With DFT (r2SCAN), we obtain for As substituting for C at the (111) coherent twin boundary in cubic SiC (No. 216) (a rotation twin, charge +1) (remark: not checked against measurements) a dopant segregation energy at the site closest to the fault plane, taken from the side of the polar fault with the lower dopant energy, negative values meaning segregation is favored of 0.020 eV and a dopant segregation energy at the most favorable site near the fault, taken from the side of the polar fault with the lower dopant energy, negative values meaning segregation is favored of -0.041 eV. With RPBE on r2SCAN geometries, we obtain for Sc on Ru's site at the top of the slip by 1/3[-12-10] on (10-10) in Ru (P63/mmc) (remark: not checked against measurements; the reference site may not be converged) a ΔE_seg (site adjacent to the fault plane, nearest position, negative = segregation favored) of -0.825 eV.